Simulation summary

At the HSE06 level, MgCuF$_{4}$ (No. 14) (remark: without LO-TO splitting) shows a highest phonon wavenumber at q = 0 (without LO–TO splitting) of 544 cm-1.
At the PBEsol level, Y$_{3}$LiCu$_{2}$ (No. 123) (on the lattice of Y3PdCu2) shows an intrinsic resistivity at 300 K of 26.1 μΩ-cm.
At the AM05 level, Hg4S3Se (I4/mmm) shows an electronic density of states near the Fermi level (within about 0.2 eV) of 0.476 states/eV per atom.
According to r2SCAN+D4, KMg$_{4}$Sb$_{3}$ (No. 166) has an electron effective mass m* of 0.30 m₀.
At the PET-OMAD-S (machine-learned potential) level, GaAl3As4 (P3m1) shows a lowest ω$_{opt}$(Γ) (< 0 if imaginary) of 49.37 cm-1.
At the PBEsol level, LuInB$_{2}$O$_{6}$ (No. 148) shows a V/N of 10.9 Å3/atom.
At the GAM level, BaOsAsO$_{6}$ (No. 149) (remark: not the ground state) shows an electronic density of states near the Fermi level (within about 0.2 eV) of 0.276 states/eV per atom, a spin polarization around the Fermi energy of 75.19 % and a maximum site-projected spin moment of 1.926 Bohr magnetons.
At the r2SCAN level, As1 Br2 Cd3 Cl1 (Pm) shows an electron effective mass m* of 0.19 m₀.
According to PET-OMAD-S (machine-learned potential), cubic barium difluoride (-3% biaxial strain in the (001) plane, other dimensions held) has a strain energy per atom of 15.76 meV per atom and an average in-plane stress (σ$_{xx}$ + σ$_{yy}$)/2 (tensile > 0) of -4.497 GPa.
According to r2SCAN+rVV10, Sc$_{3}$FeO (No. 221) (-1.5% biaxial strain in the (111) plane, other dimensions held) has an electronic density of states near the Fermi level (within about 0.2 eV) of 0.913 states/eV per atom, a spin polarization around the Fermi energy of 40.33 %, a maximum site-projected spin moment of 2.801 Bohr magnetons, a strain energy per atom of 6.030 meV per atom and an average in-plane stress (σ$_{xx}$ + σ$_{yy}$)/2 (tensile > 0) of -4.168 GPa.
At the rigid-ion Morse (force field) level, strontium monoaluminate (No. 227) shows a K$_{0}$ of 162 GPa.
At the PBEsol level, Ti$_{2}$ZnN (No. 194) shows an intrinsic resistivity at 300 K of 31.8 μΩ-cm.